{"compound": "amorphous SiO2 with 4.1 OH per nm²", "system": "reaction O-H* + Ru(acac)2(CO)2 → O-Ru(acac)(CO)2* + Hacac (Ru(acac)2(CO)2 = bis(acetylacetonato)dicarbonylruthenium) at a full inhibitor layer of acetic acid (bound by AcOH + OH* → C2H3O2* + H2O; 3.4 per nm²), 1.45 nm² cell, gas at 10 Pa", "method": "transition-state theory on rev-vdW-DF2//r2SCAN+rVV10", "remark": "not checked against measurements; crowded by its periodic images; from a constrained structure, not a true saddle; one patch of a glass that a learned potential made; other bonds change too; the slab has a lower form; with estimated vibrations", "base-10 logarithm of the per-site net rate in s⁻¹ at 150 °C, assuming no competing reactions": -20.6, "base-10 logarithm of the per-site net rate in s⁻¹ at 250 °C, assuming no competing reactions": -17.5, "base-10 logarithm of the per-site net rate in s⁻¹ at 350 °C, assuming no competing reactions": -15.3}
{"compound": "CHF3 adsorbed on Si(111), with one H on each top Si atom", "system": "coverage 0.87 per nm², intact", "method": "RPBE-D3//r2SCAN+rVV10", "remark": "not checked against measurements", "adsorption energy (negative if bound) [eV]": -0.12}
{"compound": "gaseous Zn(NHtBu)⁻", "system": "singlet, anion of: (tert-butylamido)zinc", "method": "ωB97X-D3(BJ)", "distance between Zn and N [Å]": 2.025}
{"compound": "amorphous TiO2 with 4.1 OH per nm²", "system": "reaction O-H* + MoO2Cl2 → O-MoO2Cl* + HCl at a full inhibitor layer of bis(dimethylamino)dimethylsilane (bound by SiMe2(NMe2)2 + H* → SiC4H12N* + C2H7N; 2.0 per nm²), less one molecule per cell,, 1.46 nm² cell, gas at 10 Pa", "method": "transition-state theory on r2SCAN+rVV10", "remark": "not checked against measurements; one patch of a glass that a learned potential made; with estimated vibrations", "Arrhenius activation energy of the reaction from the adsorbed state at 400 °C [eV]": 0.87, "lg(A/s⁻¹) for the forward reaction of the adsorbed reactant, T = 400 °C": 13.2, "common logarithm of the forward reaction rate coefficient (per second, from the adsorbed state) at 400 °C": 6.7, "log10 of the reverse rate constant in s⁻¹ at 400 °C": 8.9, "Ea,des of the gaseous product at 400 °C (Arrhenius) [eV]": 0.31, "log10 of the prefactor of desorption of the gaseous product in s⁻¹ at 400 °C": 15.0}
{"compound": "Al2O3 (amorphous)", "system": "reaction Al-O + HBr → Al-Br + H-O of one molecule with one Al-O bond, for a single typical 1.91 Å bond, target Al 5-fold coordinated by O, leaving O 4-fold by Al at 91°, 92° and 156° to the bond", "method": "r2SCAN on r2SCAN+rVV10 geometries", "remark": "the same calculation in r2SCAN+rVV10 missed its lab check on reaction energies; a learned potential made the glass; other bonds change too; the search is unsure in glasses with a metal; the molecule falls apart with no barrier; the attacked bond doesn't fully break", "net reaction energy E_rxn (reference: molecule in vacuum and empty glass matrix, negative values favorable) [eV]": 3.44}
{"compound": "MoF2 adsorbed on Mo(110) precovered with 6.2 I per nm²", "system": "1.12 nm² cell", "method": "rev-vdW-DF2", "remark": "this method missed its lab check on clean surfaces", "formation energy with Mo(s), HF(g) and H2(g) as reference states [eV]": -0.63, "coverage-induced change in adsorption energy from the clean surface (positive if weaker) [eV]": 1.30}
{"compound": "reaction Ru(dmbd)(CO)3(g) + 15 H2O(g) → Ru(s) + 9 CO2(g) + 20 H2(g)", "system": "dmbd: 2,3-dimethylbutadiene", "method": "optB88-vdW//rev-vdW-DF2", "remark": "this method missed its lab check, putting depositions too far uphill", "reaction energy from total electronic energies [eV]": 5.98, "reaction free energy at 200 °C with each gas at 1 bar [eV]": -4.04, "reaction free energy at 300 °C with each gas at 1 bar [eV]": -5.39, "reaction free energy at 400 °C with each gas at 1 bar [eV]": -6.80}
{"compound": "Zr(OH)4(H2O)2(aq) + H⁺ + H2PO2⁻ = Zr(H2PO2)(OH)3(H2O)2(aq) + H2O", "system": "ligand, in any protonation state: hypophosphite", "method": "ωB97M-V/SMD//B3LYP-D4 with 12 explicit outer waters", "remark": "not checked against measurements, and ωB97M-V/SMD's mean absolute error on binding constants is 1.8 log units", "logarithmic equilibrium constant log K at 25 °C": 10.8, "standard reaction free energy ΔG° at 25 °C [kJ/mol]": -61.8}
{"compound": "gaseous SiMe(NMe2)3", "system": "name: tris(dimethylamino)(methyl)silane", "method": "ωB97X-D3(BJ)", "central atom–ligand distance d(Si–C) [Å]": 1.870, "central atom–ligand distance d(Si–N) [Å]": 1.724, "C-Si-N bond angle [deg]": 109, "bond angle ∠(N–Si–N) [deg]": 110}
{"compound": "NiAl(110) (clean surface)", "system": "surface Ni atom (bonded to 6 Al and 4 Ni, and to B of the adsorbate; 0.2 Å below the adsorbate-free surface's top heavy atom) beside intact adsorbed BH3, θ = 1.08 nm⁻²", "method": "RPBE ΔSCF on r2SCAN+rVV10 geometries", "remark": "its lab check passed, but had no case like this", "Ni 2p3/2 BE (vs. EF, one-point calibration to experiment) [eV]": 852.77, "Ni 2p3/2 core-level shift with respect to the substrate line [eV]": -0.10}
{"compound": "amorphous InGaZnO4 (cooled at 3 K/ps)", "system": "O atom (bonded to 2 In, 1 Ga and 1 Zn; 3.27 Å from the defect) at an O vacancy holding one H (charge -1; as H on metal; the missing O was bonded to 1 Ga and 3 Zn; nearest metals Zn at 2.0 Å, Ga at 2.0 Å, In at 2.1 Å, Zn at 2.8 Å and Ga at 2.9 Å)", "method": "LAK on r2SCAN geometries", "remark": "such values missed their lab check; a learned potential made the glass; metals trap two of the electrons, and in HSE06 such forms are almost never as stable as charge +1", "¹⁷O QCC (C_Q) [MHz]": 3.43}
{"compound": "a-InGaZnO (In:Ga:Zn = 2:2:1)", "system": "O atom (bonded to 1 Ga and 2 Zn; 2.78 Å from the defect) at interstitial H (charge +1; as a hydroxyl; nearest metals Zn at 2.4 Å, In at 2.6 Å, In at 2.7 Å, Zn at 2.8 Å and Ga at 2.9 Å)", "method": "HSE06 on r2SCAN geometries", "remark": "such values missed their lab check; a learned potential made the glass; the sign means little, as η is near 1", "¹⁷O QCC (C_Q) [MHz]": 4.49}
{"compound": "aqueous conversion of [Ba(C3H2O4)(H2O)6] (distorted dodecahedral, singlet, ligand bound by 2 carboxyl O) to [Ba(C3H2O4)(H2O)7] (square antiprismatic, singlet, ligand bound by 1 carboxyl O)", "system": "balanced by liquid water; ligand, in any protonation state: malonate", "method": "PBE0-D3(BJ)/SMD//B3LYP-D4 with no outer waters", "remark": "not checked against measurements", "ΔG° at 25 °C [kJ/mol]": 5.0}
{"compound": "tetragonal (P42/nmc) Hf0.5Zr0.5O2 with Ti on 9.38% of the cation sites", "system": "stress-free, one quasi-random Zr15Hf14Ti3O64 cell", "method": "r2SCAN", "remark": "the same calculation in r2SCAN+rVV10 missed its lab check", "ΔE relative to the polar Pca2_1 phase [meV per formula unit]": 26.2}
{"compound": "hydroxylated monoclinic HfO2(-111) surface with terminal and bridging OH densities of 2.3 and 2.3 nm⁻², respectively", "system": "reaction O-H* + O-ZnEt* → (O)2Zn* + C2H6 (later ligand exchange; following O-H* + ZnEt2 → O-ZnEt* + C2H6; the grafted Zn is bonded to one O and one OH of the surface), cell cross-section 1.31 nm² parallel to the surface", "method": "r2SCAN+rVV10", "zero-point energy correction to the activation energy [eV]": -0.13, "change in zero-point energy on reaction to the separated products [eV]": -0.01}
{"compound": "CH3CH2CH2CH2(ads) → CH3CH2CH2CH(ads) + H(ads) on the Pt(111) surface", "method": "rev-vdW-DF2", "remark": "this method missed its lab check", "energy barrier for the surface reaction from the adsorbed initial state [eV]": 0.71}
{"compound": "cyclo[C(O)CCHCHCH] adsorbed on Cu(111)", "method": "rev-vdW-DF2", "net atoms-in-molecules (AIM) charge of the adsorbate [e]": -1.08, "work function shift on adsorption at 1 adsorbate per 0.9 nm² [eV]": -0.28, "highest adsorbate normal-mode frequency (harmonic approximation) [1/cm]": 3103}
{"compound": "LuCuSi", "space_group": "P63/mmc", "system": "r2SCAN structure", "method": "PBEsol", "Fermi velocity averaged over the Fermi surface [×10⁵ m/s]": 5.18}
{"compound": "Si–N bond cleavage in Si(OH)3-NHCH3 (a cluster model of SiCN) by F⁻ in aqueous solution", "system": "microsolvated by 3 extra waters, 1 mol/L etchant, associative route, not the most favorable path found", "method": "PBE0-D3(BJ)/SMD//B3LYP-D4", "remark": "this method missed its lab check; ωB97M-V's Si-N barriers are far below those from measured etch rates", "Gibbs energy of activation at 25 °C taken as the largest increase from the reactants or any preceding minimum [kJ/mol]": 56.9}
{"compound": "N at the asymmetric 35.4° grain boundary (1 -4 1)/(-11 -4 5) (Σ27) in L12 Al3Sc", "system": "lowest-energy solute arrangement identified, 1.88 per nm²", "method": "PBEsol", "remark": "not checked against measurements; the solute changed the boundary's structure; a lower structure may exist", "average segregation energy per solute atom relative to the most stable site in bulk Al3Sc (negative if bound) [eV]": -1.23}
{"compound": "initially clean diamond(100)-(2×1) with symmetric dimers after adsorption of 11.9 H atoms per nm²", "system": "simulation cell with a 1.01 nm² cross-section parallel to the surface", "method": "r2SCAN+rVV10", "remark": "from a provisional projection; r2SCAN+rVV10's magnetism here may be an artefact", "bond-averaged H-C ICOHP for added H atoms with C coordination number 1 [eV]": -8.39, "average H–C ICOBI of added H atoms coordinated to 1 C": 0.92}
{"compound": "gaseous O3", "system": "name: ozone", "method": "ωB97M-V//ωB97X-D3(BJ)", "remark": "spin-contaminated", "IE_v [eV]": 12.71, "adiabatic electron affinity (AEA) [eV]": 2.39}
{"compound": "oxygen vacancy with 2 incorporated fluorine atoms near the interface of amorphous Al2O3 on amorphous InGaZnO4", "system": "within non-crystalline Al2O3, 2.0 Å from interface no. 1", "method": "HSE06", "remark": "one site in one model; a lower structure may be missing; not checked against measurements", "total detachment energy of 2 F to free atoms, Fermi level at the valence band edge of amorphous InGaZnO4 [eV]": 4.43, "total detachment energy of 2 F to free atoms, Fermi level at midgap of amorphous InGaZnO4 [eV]": 7.05, "Eb relative to 2 free F atoms (positive if bound), EF at the CBM of a-InGaZnO4 [eV]": 9.68}
{"compound": "H3PO4-assisted hydrolysis of the Si–N bond in the silicon nitride cluster model Si(NH2)(OH)2-NH2 in aqueous solution", "system": "3 additional explicit water molecules, 1 M etchant, associative mechanism", "method": "r2SCAN-D4/SMD//B3LYP-D4", "remark": "this method missed its lab check", "G_rel of the reactant complex (RC) at 25 °C, with the infinitely separated reactants set to zero [kJ/mol]": -22.9, "ΔG‡(TS1) vs. separated reactants (Si–O formation, 25 °C) [kJ/mol]": -5.8, "ΔG of the first intermediate (adduct) vs. separated reactants at 25 °C [kJ/mol]": -22.0, "Gibbs free energy of the second transition state (H transfer) relative to the separated reactants at 25 °C [kJ/mol]": -22.4, "G(INT2, adduct) − G(separated reactants) at 25 °C [kJ/mol]": -26.4, "ΔG‡ of TS3 (step with 2 H transfers) with respect to the separated reactants at 25 °C [kJ/mol]": -23.5}